First-principles data

Within r2SCAN meta-GGA, Rh₂Sn₃ [P6₃/mmc] is found to have a CIE L* of 75, a CIELAB a* (+ red, − green) of -1, a CIE 1976 b* coordinate of -5 and a C* (CIELAB color) of 5.